DFT results

Ru on the Ni site at the (011) twin boundary in MnP-type NiSi, 1.51 solute atoms per nm²
functional: r²SCAN
remark: not checked against measurements
segregation energy from the same sort of site in bulk NiSi (negative if bound) (most stable site): -0.07 eV